Computed values

Compound & System & Theory & Remark & Result \\
\hline
the reaction NH3* → NH2* + H* on Rh(111) precovered with 1.9 (Cp) per nm² & 1.57 nm² cell & r²SCAN+rVV10//rev-vdW-DF2 & the same calculation in rev-vdW-DF2 missed its lab check on clean surfaces' barriers; the slab's lower magnetic state isn't used & Ea from the adsorbed reactant 1.33 eV; ETS − E(separately adsorbed products) 1.35 eV; apparent activation barrier, referenced to the gas-phase reactant 0.33 eV \\
the reaction CH3C* → CH2C* + H* on Si-terminated HfSi(210) (axes b < c < a) & - & RPBE//rev-vdW-DF2 & - & Ea from the adsorbed reactant 0.65 eV \\